Simulation summary

beta1-Ni3Si
functional: LDA
V/N: 10.1 Å³ per atom

Ga5ScN6 (Cm)
functional: GFN1-xTB (tight binding)
V/N: 12.3 Å³ per atom

Co2NiAg (R3m, rhombohedral)
functional: EAM (force field)
V/N: 12.9 Å³ per atom

L12 FeCu3
functional: EAM (force field)
remark: not the ground state
V/N: 11.9 Å³ per atom